Simulation summary

formula	space group	case	functional	remark	result
MoWB4	#160	1/1 superlattice	MVS	-	density of states N(E) averaged over approximately E_F ± 0.4 eV 0.278 states/eV per atom
WC-type RuC	-	-	TPSS	-	density of states N(E) averaged over approximately E_F ± 0.4 eV 0.608 states/eV per atom
Mn2Rh2Co2AlGa	#115	2/2 superlattice	r²SCAN	-	density of states N(E) averaged over approximately E_F ± 0.4 eV 0.670 states/eV per atom; spin polarization P close to the Fermi level 6.32 %; highest spin moment of any atom 3.496 μ_B; element-resolved orbital moment for the most magnetic element 0.022 μ_B
MoCoRhAl3	#123	1/1 superlattice	LDA	-	density of states N(E) averaged over approximately E_F ± 0.4 eV 0.673 states/eV per atom
ScTiCuAl3	#156	1/1 superlattice	OFR2	-	density of states N(E) averaged over approximately E_F ± 0.4 eV 0.528 states/eV per atom
Cr4CoRh	#51	2/2 superlattice	LDA+SOC	-	density of states N(E) averaged over approximately E_F ± 0.4 eV 1.049 states/eV per atom; highest spin moment of any atom 0.000 μ_B
θ-TaN	#187	-	PBEsol	-	density of states N(E) averaged over approximately E_F ± 0.4 eV 0.063 states/eV per atom
Nb2V2Pt	#13	2/2 superlattice	PBEsol	-	density of states N(E) averaged over approximately E_F ± 0.4 eV 1.105 states/eV per atom
NiAs-type TiSe	-	-	HSE06	-	density of states N(E) averaged over approximately E_F ± 0.4 eV 0.392 states/eV per atom
Zr4RuRh3	#38	-	r²SCAN	-	density of states N(E) averaged over approximately E_F ± 0.4 eV 0.455 states/eV per atom
Zn2Sn2PBi2Sb	#1	-	r²SCAN	-	density of states N(E) averaged over approximately E_F ± 0.4 eV 0.055 states/eV per atom
Mo3Ir	Pm-3n	-	optB88-vdW	-	density of states N(E) averaged over approximately E_F ± 0.4 eV 1.110 states/eV per atom
Ti2CuAl2	#107	-	GAM	-	density of states N(E) averaged over approximately E_F ± 0.4 eV 0.713 states/eV per atom
MoPdNi2Ge2	#99	-	AM05	doubtful: the average over energy may be far from the value at the Fermi level itself, and can even change the other way	density of states N(E) averaged over approximately E_F ± 0.4 eV 0.791 states/eV per atom
TaNbSe2S2	Cm	1 + 1 superlattice	r2SCAN+rVV10	-	density of states N(E) averaged over approximately E_F ± 0.4 eV 0.487 states/eV per atom
Cr2FeAl	#71	-	r²SCAN	-	density of states N(E) averaged over approximately E_F ± 0.4 eV 0.670 states/eV per atom
BaCaAu6Ga2	#99	2/2 superlattice	OFR2	-	density of states N(E) averaged over approximately E_F ± 0.4 eV 0.416 states/eV per atom
ScIr2Ge	#139	-	BEEF-vdW	-	density of states N(E) averaged over approximately E_F ± 0.4 eV 0.253 states/eV per atom
HfRuGe	#62	-	WC	-	density of states N(E) averaged over approximately E_F ± 0.4 eV 0.446 states/eV per atom
MoWAg2CuAl3	#6	2/2 superlattice	r²SCAN	doubtful: the average over energy may be far from the value at the Fermi level itself, and can even change the other way	density of states N(E) averaged over approximately E_F ± 0.4 eV 0.550 states/eV per atom
MoP	#187	-	PBEsol	-	density of states N(E) averaged over approximately E_F ± 0.4 eV 0.402 states/eV per atom
CuNiZn2Ge	#10	1/1 superlattice	optB88-vdW	-	density of states N(E) averaged over approximately E_F ± 0.4 eV 0.279 states/eV per atom
W2B3	#63	-	HSE06	-	density of states N(E) averaged over approximately E_F ± 0.4 eV 0.309 states/eV per atom
Ag2Cd2InGa	#6	-	PBEsol	-	density of states N(E) averaged over approximately E_F ± 0.4 eV 0.312 states/eV per atom
Zr2Co2Ni	#71	-	LDA	-	density of states N(E) averaged over approximately E_F ± 0.4 eV 1.171 states/eV per atom
OsRuAl4	#14	2/2 superlattice	PBEsol	doubtful: differences from other cells or methods may come from unequal k-meshes, smearings or other settings	density of states N(E) averaged over approximately E_F ± 0.4 eV 0.384 states/eV per atom
Hg2BiSbAs2	Pm	1 + 1 superlattice	HSE06	-	density of states N(E) averaged over approximately E_F ± 0.4 eV 0.252 states/eV per atom
DyCuOTe	P4/nmm	-	r2SCAN+SOC	-	density of states N(E) averaged over approximately E_F ± 0.4 eV 0.548 states/eV per atom; highest spin moment of any atom 4.643 μ_B; maximum magnitude of the site-projected orbital moment 0.825 μ_B
MoWSiGe3	#8	2/2 superlattice	PBEsol	-	density of states N(E) averaged over approximately E_F ± 0.4 eV 0.221 states/eV per atom; Hill shear modulus 159.4 GPa; Hill Young's modulus E_H 375.9 GPa; Voigt-Reuss-Hill Poisson ratio ν_VRH 0.179; longitudinal wave velocity of the polycrystalline aggregate 6.370 km s⁻¹; aggregate shear-wave velocity V_S 3.982 km s⁻¹
DyCo2BC	#107	-	r2SCAN+SOC	-	density of states N(E) averaged over approximately E_F ± 0.4 eV 0.573 states/eV per atom; highest spin moment of any atom 4.607 μ_B; maximum magnitude of the site-projected orbital moment 0.854 μ_B
ScCuSi	#194	-	rSCAN	-	density of states N(E) averaged over approximately E_F ± 0.4 eV 0.423 states/eV per atom
LiCoIrSi	#216	1/1 superlattice	LDA (VWN)	-	density of states N(E) averaged over approximately E_F ± 0.4 eV 0.588 states/eV per atom